DFT results

ZnFeP2O7 (space group No. 2) was studied in r2SCAN+U, where its elastic constant (C45) equals -8.2 GPa, its elastic constant (C46) equals -1.0 GPa and its elastic constant (C56) equals -1.7 GPa.

Within DFT-r2SCAN, Fe2NbAl intermetallic (space group No. 123) is found to have a field gradient Vzz (Fe) of -1.51 ×10²¹ V/m², a field gradient's asymmetry (Fe) of 0.79, a field gradient Vzz (Nb) of 2.81 ×10²¹ V/m², a field gradient's asymmetry (Nb) of 0.00, a quadrupole coupling size (Nb) of 21.7 MHz and a highest NQR line (Nb) of 3.62 MHz.

antiperovskite Mn3IrN (space group No. 221) was studied in DFT-r2SCAN, where its permittivity at 633 nm (ε1) equals 4.9 and its permittivity at 633 nm (ε2) equals 23.

Mg15In4Al intermetallic (space group No. 123) was studied in DFT-r2SCAN, where its electrons per atom (filled shells, In 5s) equals 1.7, its band centre from the Fermi level (filled shells, In 5s) equals -5.60 eV, its electrons per atom (filled shells, In 5p) equals 3.5, its band centre from the Fermi level (filled shells, In 5p) equals -2.49 eV, its electrons per atom (filled shells, Al 3p) equals 3.5 and its band centre from the Fermi level (filled shells, Al 3p) equals -2.41 eV.

Within r2SCAN+U, SnGeVO6 (space group No. 102) is found to have a bulk modulus of 240 GPa.

Rb3Zn2NiF9 (space group P-3m1) was studied in r2SCAN+U, where its magnetic moment equals 0.00 μB/atom.

Within DFT-r2SCAN, Sc4AsTe2S (space group P2/m) is found to have an electrons per atom (filled shells, Te 5s) of 1.7, a band centre from the Fermi level (filled shells, Te 5s) of -12.39 eV, an electrons per atom (filled shells, Te 5p) of 4.7, a band centre from the Fermi level (filled shells, Te 5p) of -3.98 eV, an electrons per atom (filled shells, S 3p) of 4.8 and a band centre from the Fermi level (filled shells, S 3p) of -5.63 eV.

Within DFT-r2SCAN, BiTiSbO6 (space group P-31c) is found to have an electron effective mass of 0.73 m_e.

BaLaAu2 intermetallic (space group No. 123) was studied in DFT-r2SCAN, where its colour CIELAB (L*) equals 79, its colour CIELAB (a*) equals -6, its colour CIELAB (b*) equals 33 and its colour CIELAB (C*) equals 34.

calcium hafnate (CaHfO3) (space group No. 127) was studied in DFT-r2SCAN, where its hole mass (in the ab plane) equals 0.76 m_e and its hole mass (along c) equals 9.8 m_e.

MgPd2Pt4 (space group C2/m) was studied in DFT-r2SCAN, where its interband ε2 (0.5 eV) equals 178, its interband ε2 (0.75 eV) equals 106, its interband ε2 (1 eV) equals 68, its interband ε2 (1.25 eV) equals 50, its interband ε2 (1.5 eV) equals 40 and its interband ε2 (2 eV) equals 23.

Within DFT-r2SCAN, NiRhCuIn intermetallic (space group No. 216) is found to have a formation energy of -0.15 eV/atom.